Computed values

With revTPSS, we obtain for an ultrathin sheet of HfTiS2Se2 (+1.6% equibiaxial in-plane strain) a valence band maximum below the vacuum level of 5.83 eV.
Calculations on Hg5S3Se2 (R3m) with GGA-PBEsol yield a calculated E_gap of 0.00 eV.
Calculations on Cd4ZnSeS4 (Cm) (-2.4% uniaxial strain along [010]) with Stillinger-Weber (force field) yield an average volume per atom of 24.0 A^3/atom.
With r2SCAN+rVV10, we obtain for Sr3HfMn2O9 (P4mm) (-0.75% biaxial strain parallel to (001)) a density of states within about 0.4 eV of the Fermi energy of 0.271 states/eV per atom and a largest single-site spin moment (m_max) of 2.760 μB.
Calculations on Ca2SnO4 (Pbam) (shear strain of +3.6% between the [100] and [010] directions) with GGA-PBEsol yield a strain energy of 3.739 meV atom⁻¹ and a τ of 2.549 GPa.
Calculations on HfTi2GeO8 (Pmmm) with SevenNet-l3i5 (machine-learned potential) yield an average volume per atom of 11.1 A^3/atom.
Calculations on CsCl-type MgY with GGA-PBEsol (remark: without LO-TO splitting) yield a highest optical phonon frequency at Γ of 229 cm⁻¹.
Calculations on InGaN2 (Cm) (uniaxial strain ∥ [010]: +1%) with GGA-PBE yield a longest Ga–neighbour distance in the first coordination sphere of 2.039 Å and an average Poisson strain of -0.258 %.
With MACE-MPA-0+D3(BJ) (machine-learned potential), we obtain for Zr2S3Se (P3m1) a formation enthalpy of -1.56 eV per atom.
With HSE, we obtain for a sheet of BiSbS3 an electron affinity of 4.94 eV.
With LDA, we obtain for Mo4S5Se3 (Pm) (Pm order with 35% unlike pairs) an average volume per atom of 17.9 A^3/atom.
With GGA-PBE, we obtain for SiSn (Imm2) (-1.2% biaxial strain parallel to (001)) a unit-cell parameter a of 4.197 Å, a cell parameter along the b axis of 4.246 Å, a lattice parameter c of 18.45 Å, a ρ_calc of 4.449 g cm⁻³, a mean NN distance of 2.555 Å and a shortest bond length from Si to its first coordination sphere of 2.449 Å.
Calculations on W2TeO9 (Cmmm) (uniaxial strain ∥ [001]: -2.4%) with HSE06@PBE yield a calculated E_gap of 2.34 eV.
With LDA, we obtain for Ca2AgAuP2 (P-6m2) (on the lattice of Sr2AgAuP2) (remark: doubtful) a density of states within about 0.2 eV of the Fermi energy of 0.072 states/eV per atom.
With GGA-PBE, we obtain for GaAl4P5 (I-4m2) (+0.5% biaxial strain in the (001) plane) a unit-cell parameter a of 3.916 Å, a lattice parameter c of 27.36 Å, a ρ_calc of 2.633 g cm⁻³, a mean NN distance of 2.387 Å, a shortest bond length from Al to its first coordination sphere of 2.384 Å and a longest Al–neighbour distance in the first coordination sphere of 2.388 Å.
Calculations on Mo2C (Pbcn) (at 5 GPa) with LDA yield a longest C–neighbour distance in the first coordination sphere of 2.090 Å and a volume change of -1.463 %.
Calculations on ZrSi5C2Ge4 (Cm) with GGA-PBEsol (remark: doubtful) yield a density of states within about 0.4 eV of the Fermi energy of 0.112 states/eV per atom.
With GGA-PBE, we obtain for Sc3Y2N5 (I4/mmm) a ρ_calc of 4.925 g cm⁻³, a mean NN distance of 2.254 Å, a unit-cell parameter a of 3.328 Å, a lattice parameter c of 23.31 Å and an average distance from the Y site to its 6 nearest neighbors of 2.391 Å.
With GGA-PBEsol, we obtain for Ta3Nb3Pb2 (R32) (remark: doubtful: it includes the strain energy of another functional's geometry) a formation enthalpy of 0.20 eV per atom.
With GGA-PBE, we obtain for V4InC3 (P6_3/mmc) (+3% biaxial strain parallel to (0001)) a density of states within about 0.4 eV of the Fermi energy of 0.628 states/eV per atom, a strain energy of 26.68 meV atom⁻¹ and a mean in-plane normal stress in the tension-positive convention of 11.65 GPa.
Calculations on Co3PdMn2 (P3m1) with MACE-MPA-0 (machine-learned potential) yield a lowest q = 0 optical phonon frequency ν_opt (minus sign if imaginary) of 58.38 cm⁻¹.
Calculations on Hf4TiC2N3 (R3m) (uniaxial strain ∥ [0001]: +1.5%) with r²SCAN yield a unit-cell parameter a of 3.199 Å, a lattice parameter c of 39.52 Å, a ρ_calc of 11.77 g cm⁻³, a mean NN distance of 2.245 Å, a shortest bond length from Ti to its first coordination sphere of 2.195 Å and a longest Ti–neighbour distance in the first coordination sphere of 2.227 Å.
With GGA-PBE, we obtain for MgZnSe2 (P-4m2) (+0.5% biaxial strain parallel to (100)) an electron effective mass m* of 0.14 m_0.
Calculations on TaNbVC2 (R3m) with PET-OMAD-S (machine-learned potential) yield an average volume per atom of 11.7 A^3/atom.